Calculated properties

tetragonal tungsten silicide (I4/mmm) (W-rich by 0.2 at.%) was studied in r²SCAN + transition-state theory with r²SCAN vibrations (remark: this method missed its lab check on diffusion in compounds; may not be converged with the cell's size; a lower path may exist), where its Arrhenius activation energy at 300 °C of the net-transport (not tracer) diffusivity of Si (along c) equals 1.95 eV, its log10 of the net-transport (not tracer) diffusivity of Si in cm²/s at 100 °C (along c) equals -28.6, its log10 of the net-transport (not tracer) diffusivity of Si in cm²/s at 300 °C (along c) equals -19.4, its log10 of the net-transport (not tracer) diffusivity of Si in cm²/s at 400 °C (along c) equals -16.9, its prefactor of the net-transport (not tracer) diffusivity of Si (along c) equals 0.005 cm²/s and its activation volume of the net-transport (not tracer) diffusivity of Si (along c) equals 0.87 atomic volumes.